Simulation summary

initially bare 4H-SiC(11-20), after adsorbing 22.4 F per nm², removal of one surface atom as SiF3(g), 1.07 nm² cell by r2SCAN+rVV10 (remark: not checked against measurements; a rebuilt layer, which a real surface needn't reach; an upper bound) => removal energy (at the easiest site found, with any ligands taken from the surface) 3.56 eV
(10-10) face of GaN, capped with one F per top-layer Ga and one H per top-layer N, after adsorbing 6.1 HF per nm², removal of one surface atom as GaF3(g), 0.99 nm² cell by RPBE//r2SCAN+rVV10 (remark: not checked against measurements; a rebuilt layer, which a real surface needn't reach; an upper bound) => removal energy (at the easiest site found, with any ligands taken from the surface) 1.13 eV
Ge(110), with one H on each top Ge atom, after replacing 4.4 H per nm² by Br, removal of one surface atom as GeBr2(g), 1.36 nm² cell by HSE06//r2SCAN+rVV10 (remark: not checked against measurements; an upper bound) => removal energy (at the easiest site found, with any ligands taken from the surface) 2.91 eV
restructured amorphous InGaZnO<sub>4</sub> surface bearing OH groups following uptake of 6.9 HCl per nm², removal of one surface atom as GaCl3(g), 1.16 nm² cell by RPBE//r2SCAN+rVV10 (remark: not checked against measurements; a rebuilt layer, which a real surface needn't reach; an upper bound; one patch of a glass that a learned potential made) => removal energy (at the easiest site found, with any ligands taken from the surface) 1.83 eV
W(110) surface carrying 1.2 adsorbed nitrogen atoms per nm², with no termination before adsorption, removal of one surface atom as W(g), 0.85 nm² cell by RPBE//r2SCAN+rVV10 (remark: not checked against measurements; an upper bound) => removal energy (at the easiest site found, with any ligands taken from the surface) 8.67 eV
diamond(100)-(2×1), with one H on each dimer atom, after adsorbing 1.0 O per nm², removal of one surface atom as CH(g), 1.01 nm² cell by rev-vdW-DF2//r2SCAN+rVV10 (remark: not checked against measurements; a rebuilt layer, which a real surface needn't reach; an upper bound) => removal energy (at the easiest site found, with any ligands taken from the surface) 8.47 eV
originally adsorbate-free β-Si<sub>3</sub>N<sub>4</sub>(10-10) following uptake of 6.0 H atoms nm⁻², removal of one surface atom as NH3(g), 1.32 nm² cell by RPBE//r2SCAN+rVV10 (remark: not checked against measurements; a rebuilt layer, which a real surface needn't reach; an upper bound) => removal energy (at the easiest site found, with any ligands taken from the surface) 3.86 eV
initially bare Rh(111), after adsorbing 16.1 O per nm², removal of one surface atom as RhO2(g), 0.75 nm² cell by RPBE//r2SCAN+rVV10 (remark: not checked against measurements; an upper bound; its electronic state is in doubt; r2SCAN+rVV10's magnetism here may be an artefact) => removal energy (at the easiest site found, with any ligands taken from the surface) 1.44 eV
initially bare Si<sub>0.5</sub>Ge<sub>0.5</sub>(100)-p(2×2) with buckled dimers after adsorption of 13.1 F per nm², removal of one surface atom as SiF4(g), 1.23 nm² cell by HSE06//r2SCAN+rVV10 (remark: not checked against measurements; a rebuilt layer, which a real surface needn't reach; an upper bound; one random arrangement of the alloy) => removal energy (at the easiest site found, with any ligands taken from the surface) 1.48 eV
N-covered InP(110) at a coverage of 2.7 N atoms/nm², starting from the clean surface, removal of one surface atom as In(g), 1.47 nm² cell by r2SCAN+rVV10 (remark: not checked against measurements; a rebuilt layer, which a real surface needn't reach; an upper bound) => removal energy (at the easiest site found, with any ligands taken from the surface) 3.96 eV
initially bare ZrN(100), after replacing 4.8 N per nm² by 3 Cl each, removal of one surface atom as ZrCl(g), 0.84 nm² cell by RPBE//r2SCAN+rVV10 (remark: not checked against measurements; a rebuilt layer, which a real surface needn't reach; an upper bound) => removal energy (at the easiest site found, with any ligands taken from the surface) 4.72 eV
Ru(10-10) surface carrying 8.7 adsorbed chlorine atoms per nm², with no termination before adsorption, removal of one surface atom as Ru(g), 0.92 nm² cell by RPBE//r2SCAN+rVV10 (remark: not checked against measurements; an upper bound; r2SCAN+rVV10's magnetism here may be an artefact) => removal energy (at the easiest site found, with any ligands taken from the surface) 6.32 eV
Au(111) surface carrying 10.3 adsorbed chlorine atoms per nm², with no termination before adsorption, removal of one surface atom as AuCl(g), 0.87 nm² cell by rev-vdW-DF2//r2SCAN+rVV10 (remark: not checked against measurements; a rebuilt layer, which a real surface needn't reach; an upper bound) => removal energy (at the easiest site found, with any ligands taken from the surface) 2.58 eV
Si(100)-(2×1), with one Br on each dimer atom, after replacing 3.4 Br per nm² by F, removal of one surface atom as SiF2(g), 1.18 nm² cell by r2SCAN+rVV10 (remark: not checked against measurements; an upper bound) => removal energy (at the easiest site found, with any ligands taken from the surface) 4.96 eV
Si–Co–Si-terminated CoSi<sub>2</sub>(111) dosed from the pristine state to 16.4 adsorbed Br per nm², removal of one surface atom as CoBr3(g), 1.10 nm² cell by RPBE//r2SCAN+rVV10 (remark: not checked against measurements; a rebuilt layer, which a real surface needn't reach; an upper bound; its electronic state is in doubt; r2SCAN+rVV10's magnetism here may be an artefact) => removal energy (at the easiest site found, with any ligands taken from the surface) 2.91 eV